| Crystal | Space group | System | Functional | Remark | Principal ²⁹Si hyperfine value (smallest in size) [MHz] | Principal ²⁹Si hyperfine value (middle in size) [MHz] | Principal ²⁹Si hyperfine value (largest in size) [MHz] |
|---|---|---|---|---|---|---|---|
| 4H-silicon carbide | P6_3mc, hexagonal | Cd-on-Si substitution (Cd_Si), 4H polytype, charge -1, spin 1/2, on the hexagonal site of Si, about C1 symmetry, nucleus: Si with 4 C at 1.84 to 1.89 Å, 1.84 Å from the atom with the most spin, mean of 2 alike | DFT-HSE06 | the isotropic part lacks core polarization | 22.8 | 23.5 | 23.8 |